the gas-phase ligand exchange WO2Cl2 + BBr3 → WO2BrCl + BBr2Cl | CCSD(T)//ωB97X-D3(BJ) (remark: not checked against measurements) | 298 K reaction enthalpy -13.2 kJ/mol
gas-phase reaction MoO2(acac)2 + C6H5OH → MoO(OC6H5)(acac)2(OH), second reactant: a molecular model of a phenolic hydroxyl; surface modeled: an oxidised carbon mask, or a resist; acac: acetylacetonate | ωB97M-V//ωB97X-D3(BJ) (ωB97X-V for some structures) (remark: not checked against measurements) | 298 K reaction enthalpy 22.4 kJ/mol | free enthalpy of reaction Δ$_r$G at 100 °C and 1 bar 94.5 kJ/mol | free enthalpy of reaction Δ$_r$G at 200 °C and 1 bar 114.5 kJ/mol | free enthalpy of reaction Δ$_r$G at 300 °C and 1 bar 134.3 kJ/mol | free enthalpy of reaction Δ$_r$G at 400 °C and 1 bar 154.0 kJ/mol
gas-phase protolysis Ti(CH3)2Cp2 + HI → Ti(CH3)Cp2I + CH4 | ωB97M-V//ωB97X-D3(BJ) (remark: this method missed its lab check on transition metals' reaction enthalpies) | 298 K reaction enthalpy -181.1 kJ/mol | free enthalpy of reaction Δ$_r$G at 100 °C and 1 bar -179.2 kJ/mol | free enthalpy of reaction Δ$_r$G at 200 °C and 1 bar -178.2 kJ/mol | free enthalpy of reaction Δ$_r$G at 300 °C and 1 bar -176.8 kJ/mol | free enthalpy of reaction Δ$_r$G at 400 °C and 1 bar -175.3 kJ/mol
the gas-phase protolysis TaH3(CH3O)2 + H2 → TaH4(CH3O) + CH3OH | PW6B95-D3(BJ)//ωB97X-D3(BJ) (remark: the same calculation in ωB97M-V missed its lab check on transition metals' reaction enthalpies) | 298 K reaction enthalpy 203.1 kJ/mol
gas-phase protolysis Sc(Me-amd)3 + N2H4 → Sc(Me-amd)2(NH2NH) + HMe-amd, HMe-amd: N,N'-dimethylacetamidine, Me-amd: N,N'-dimethylacetamidinate | r²SCAN-D4//ωB97X-D3(BJ) (remark: the same calculation in ωB97M-V missed its lab check on transition metals' reaction enthalpies) | 298 K reaction enthalpy 50.7 kJ/mol
gas-phase reaction SnCl$_2$ + H$_2$O$_2$ → Sn(OOH)Cl + HCl | r²SCAN-D4//ωB97X-D3(BJ) | 298 K reaction enthalpy 41.4 kJ/mol
the gas-phase ligand exchange Mo(CH3)F5 + Al(CH3)3 → Mo(CH3)2F4 + Al(CH3)2F | PW6B95-D3(BJ)//ωB97X-D3(BJ) (remark: not checked against measurements) | 298 K reaction enthalpy -111.5 kJ/mol
gas-phase reaction Nb(OH)2F3 + H2O → Nb(OH)3F2 + HF | PBE0-D3(BJ)//ωB97X-D3(BJ) (remark: the same calculation in ωB97M-V missed its lab check on transition metals' reaction enthalpies) | 298 K reaction enthalpy 34.4 kJ/mol
gas-phase reaction Hf(MeCp)2(CH3)2 + SiF(OH)(OSiH3)2 → Hf(OSiF(OSiH3)2)(MeCp)2(CH3) + CH4, second reactant: a molecular model of a silanol beside a fluoride; surface modeled: silica | PW6B95-D3(BJ)//ωB97X-D3(BJ) (remark: not checked against measurements) | 298 K reaction enthalpy -224.6 kJ/mol
the gas-phase abstraction Sb(N(CH3)2)3 + OH → Sb(CH3NCH2)(N(CH3)2)2 + H2O | ωB97M-V//ωB97X-D3(BJ) | 298 K reaction enthalpy -115.1 kJ/mol | free enthalpy of reaction Δ$_r$G at 100 °C and 1 bar -122.6 kJ/mol | free enthalpy of reaction Δ$_r$G at 200 °C and 1 bar -124.8 kJ/mol | free enthalpy of reaction Δ$_r$G at 300 °C and 1 bar -127.1 kJ/mol | free enthalpy of reaction Δ$_r$G at 400 °C and 1 bar -129.4 kJ/mol
gas-phase abstraction from Al(CH$_3$)$_2$Cl by atomic fluorine to form Al(CH$_2$)(CH$_3$)Cl and HF | PBE0-D3(BJ)//ωB97X-D3(BJ) | 298 K reaction enthalpy -146.6 kJ/mol
gas-phase ligand-exchange reaction RuH$_3$(O)F + SiH$_4$ → RuH$_4$(O) + SiH$_3$F | PW6B95-D3(BJ)//ωB97X-D3(BJ) (remark: not checked against measurements; a species has a lower, rearranged form) | 298 K reaction enthalpy -138.1 kJ/mol